First-principles data

WC run on N2 Ta1 W1 (#25) finished: average DOS within approximately ±0.4 eV of the Fermi level = 0.384 states/eV per atom
DFT-PBE run on Hg2ZnSeTe2 (I-4m2), (100) surface, 6.7 Å film finished: mean nearest-neighbour (NN) spacing = 2.674 angstrom, film thickness (nucleus to nucleus) = 5.040 angstrom, separation of the closest pair of atoms = 2.635 angstrom
optB88-vdW run on 2H-WTe2 finished: ΔEf = 0.0 eV atom⁻¹ [expt.: WTe2 (Pmn21): formation enthalpy = -38 kJ/mol (single crystal, 298.15 K, fluorine combustion calorimetry)]
vdW-DF run on As1 Ga2 In1 P2 (010) (#8), 6.0 Å film (remark: doubtful: it includes the strain energy of another functional's geometry) finished: surface formation energy = 0.7 J/m²
PET-OMAD-S (machine-learned potential) run on TaNbN2 (P-6m2), neutral N interstitial, 32-atom cell, from the pure elements finished: energy of formation = 4.0 eV
DFT-PBE run on Al5PAs4 (R3m), (11-20) surface, 6.0 Å film finished: mean nearest-neighbour (NN) spacing = 2.432 angstrom, film thickness (nucleus to nucleus) = 4.524 angstrom, separation of the closest pair of atoms = 2.334 angstrom
DFT-PBEsol run on Cu (Fm-3m), (001) surface, 10.7 Å film finished: average DOS within approximately ±0.2 eV of the Fermi level = 0.292 states/eV per atom
DFT-r2SCAN run on Ga1 In2 P3 (010) (#44), 12.1 Å film finished: calculated band-gap energy = 1.5 eV
DFT-r2SCAN run on C3 Ge2 Si7 (#8), In on the Ge site (4-fold site), 1 in 6 finished: cell parameter a = 13.00 angstrom, lattice parameter b = 3.441 angstrom, lattice constant c = 8.691 angstrom, average bond length at the dopant site (4 nearest neighbors) = 2.479 angstrom, volumetric strain based on volume per atom = 1.054 %
DFT-PBEsol run on w-BN (P63mc), (11-20) surface, 3.8 Å film finished: surface formation energy = 2.8 J/m²
DFT-PBE run on MnFeNi2 (Pmmm) finished: average DOS within approximately ±0.2 eV of the Fermi level = 0.860 states/eV per atom, spin polarization near the Fermi level = -49.67 %, highest spin magnetic moment among all atomic sites = 3.332 μ_B
rev-vdW-DF2 run on C1 Ge3 Si3 Sn1 (010) (#8), 7.6 Å film (remark: doubtful) finished: electron work function = 4.4 eV